- underdense amorphous InGaZnO<sub>4</sub> of density 4.75 g/cm³, O atom (bonded to 1 In, 1 Ga and 1 Zn; 3.77 Å from the defect) at interstitial H (charge -1; as a hydroxyl; nearest metals Ga at 2.3 Å, Zn at 2.5 Å, Ga at 2.7 Å, Ga at 2.8 Å and Zn at 3.0 Å): HSE06 on r2SCAN geometries (remark: such values missed their lab check; a learned potential made the glass; it may ionize in a larger cell; metals trap two of the electrons, and in HSE06 such forms are almost never as stable as charge +1; includes a lasting rearrangement of the glass) nuclear quadrupole coupling constant C_Q of ¹⁷O 6.35 MHz
- amorphous Si2N2O with 1.7 NH2, 3.4 OH and 3.4 NH per nm², reaction N-H* + Si3H8 → N-SiH(SiH3)2* + H2, 1.18 nm² cell: ωB97M-V//r2SCAN+rVV10 (remark: r2SCAN+rVV10 missed its lab check on barriers; its edge-sharing tetrahedra may be unusually reactive; one patch of a glass that a learned potential made; the slab has a lower form) E<sub>a</sub> from the adsorbed state 1.78 eV, apparent activation energy relative to the separated reactants 1.09 eV
- AlSb, sodium atom occupying an aluminum lattice site: DD-RSH-CAM distance between Na and its nearest neighbor Sb in the 0 charge state 2.95 Å, sodium displacement from the lattice site in the 0 charge state 1.08 Å, distance between Na and its nearest neighbor Sb in the -2 charge state 2.74 Å, sodium displacement from the lattice site in the -2 charge state 0.58 Å
- gas-phase reaction NiI2 + H2 → NiHI + HI: PBE0-D3(BJ) absolute value of the TS imaginary frequency 468 cm⁻¹, H-H distance of the breaking bond at the TS 1.942 Å, Ni···I separation in the TS structure for the bond undergoing scission 2.826 Å, d<sub>TS</sub>(I-H), forming bond 1.639 Å, d<sub>TS</sub>(Ni-H), forming bond 1.529 Å
- clean Ru(0001), C atom (bonded to 3 H and C) of intact adsorbed RuCpEt(CO)2, coverage 0.99 per nm²: RPBE ΔSCF on r2SCAN+rVV10 geometries (remark: its lab check passed, but had no case like this; at best metastable, as a reacted form is lower; the hole is probably overscreened in this small cell; a charge-transfer final state, so the main line may lie higher) C 1s binding energy (referenced to the Fermi level, calibrated to one measured line) 284.60 eV
- hydrogenated amorphous silicon carbide (SiC:H) with 42% H (modelled as Si40C44H60), reaction Si-H + H2O → Si-OH + H2 of one molecule with one Si-H bond, at one 1.48 Å bond picked as typical, with the attacked Si bonded to H at 1.48, C at 1.92, C at 1.93 and C at 2.03 Å, and the leaving H to 1 Si: transition-state theory on r2SCAN+rVV10 (remark: not checked against measurements; the glass is a bond-switching model; no tunnelling or back reaction) log10(A/s⁻¹) at 25 °C (ZPE term included in A) 14.0, lg k at 400 °C (rate constant k in s⁻¹, reactant molecule already beside the bond) -2.6, base-10 logarithm of the per-bond reaction rate in s⁻¹ under equilibrium with the gas phase (p = 1 bar, T = 400 °C) -8.6, log10(A/s⁻¹) at 400 °C (ZPE term included in A) 12.9, lg k at 900 °C (rate constant k in s⁻¹, reactant molecule already beside the bond) 3.6, base-10 logarithm of the per-bond reaction rate in s⁻¹ under equilibrium with the gas phase (p = 1 bar, T = 900 °C) -2.6
- AlRu (space group Pm-3m, no. 221), in biaxial tension in (111), equal strains in the plane, free along its normal: r²SCAN (remark: run without spin, though a magnetic state lies lower at the highest stress) true stress averaged over the two in-plane directions at ε<sub>biax</sub> = 0.8% 3.49 GPa, true stress averaged over the two in-plane directions at ε<sub>biax</sub> = 2% 8.39 GPa, true stress averaged over the two in-plane directions at ε<sub>biax</sub> = 4% 15.6 GPa, true stress averaged over the two in-plane directions at ε<sub>biax</sub> = 6% 21.7 GPa, true stress averaged over the two in-plane directions at ε<sub>biax</sub> = 8% 26.6 GPa
- Σ5 (310) symmetric tilt grain boundary about the [001] axis in L12 Al<sub>3</sub>Sc, with Sc substituting for Al, 1.89 solute atoms per nm²: r²SCAN d<sub>min</sub>(Sc-Al) 2.75 Å, nearest-neighbour Sc–Sc spacing (minimum) 3.16 Å, expansion normal to the boundary relative to the clean boundary 0.09 Å
- monoclinic HfO<sub>2</sub>(-111) hydroxylated to 2.3 bridged and 2.3 terminal OH groups/nm², surface O atom (bonded to Hf, and to Si of the adsorbate; accepting an H bond from O; level with the adsorbate-free surface's top heavy atom) beside the adsorbed product of the step O-H* + Si(nPr)Cl3 → O-Si(nPr)Cl2* + HCl, coverage 0.76 per nm²: r2SCAN ΔSCF on r2SCAN+rVV10 geometries (remark: its lab check passed, but had no case like this; the product may have lower forms) E<sub>B</sub>(O 1s) (adsorbate-free surface E<sub>vac</sub> = 0, calibrated to one experimental line) 535.27 eV, XPS chemical shift of O 1s from the substrate component 0.07 eV, initial-state component of the O 1s binding energy shift with respect to the substrate line -0.46 eV, ΔBE_final(O 1s) vs. substrate peak 0.53 eV
- Ge-Si bond breaking by H2O in the water-solvated Ge(SiH<sub>3</sub>)<sub>2</sub>F-SiH<sub>3</sub> cluster model of SiGe, 3 further explicit waters, in pure water, an alternative to the lowest path found, direct path with no adduct: LC-ωPBE-D3(BJ)/SMD//B3LYP-D4 (remark: this method missed its lab check; ωB97M-V's barriers for Ge and SiGe are far above those from measured etch rates) maximum Gibbs energy rise from the reactants or any minimum to a later transition state at 25 °C 179.4 kJ/mol
- HfZrO4 (space group Pc), vacancy of Zr, net spin 1 μB at charge -3 and 0 μB at charge -4, in a metastable form at charge -4: DD-r2SCAN (remark: one charge is never the lowest (negative U); the host also self-traps holes; such values missed their lab check) emission linewidth at 0 K for hole capture by the -4 charge state 0.52 eV
- wurtzite Al0.83Sc0.17N with In on 12.5% of the cation sites, stress-free, one quasi-random Al34Sc8In6N48 cell, single domain: r2SCAN+rVV10 (remark: not checked against measurements) stiffness coefficient C11 324 GPa, stiffness coefficient C12 142 GPa, stiffness coefficient C13 122 GPa, stiffness coefficient C33 280 GPa, stiffness coefficient C44 96 GPa
- amorphous Ga-Zn-O with Ga:Zn = 5:1, Ga atom (bonded to 4 O; 3.94 Å from the defect) at interstitial H (charge +1; as a hydroxyl; nearest metals Ga at 2.5 Å, Ga at 2.5 Å, Zn at 2.6 Å, Zn at 2.9 Å and Ga at 3.1 Å): r²SCAN (remark: such values missed their lab check; a learned potential made the glass) ⁷¹Ga C_Q 10.4 MHz, quadrupole asymmetry parameter η 0.65
- amorphous SiO2 with 4.1 OH per nm², band of the O-H stretch of hydrogen-bonded OH bonded to Si (the higher in wavenumber of 2 such; one mode per cell) at the reacting site before the step O-H* + O-SiH3* → (O)2SiH2* + H2 (earlier: SiH3(NiPr2) binds at O-H and loses NiPr2 as HNiPr2), 1.5 nm² cell: PBEsol (remark: not checked against measurements; one small patch, and a learned potential made the glass; rough, from few k-points) integrated IR absorption intensity per cell, summed over both in-plane polarisations 600 km/mol
- the reaction CHNH* → CH* + NH* on Si-terminated TiSi(210) (axes b < c < a): r2SCAN+rVV10//rev-vdW-DF2 (remark: the same calculation in rev-vdW-DF2 missed its lab check) E<sub>TS</sub> − E<sub>IS</sub>, with the adsorbed reactant as initial state 0.87 eV
- dissociative ionization of gaseous BCl<sub>2</sub>(OH) to BCl<sub>2</sub>⁺ + OH + 2e⁻ by electron impact: PBE0-D3(BJ)//ωB97X-D3(BJ) (remark: not checked against measurements) thermodynamic energy threshold E<sub>thr</sub> at 0 K 13.57 eV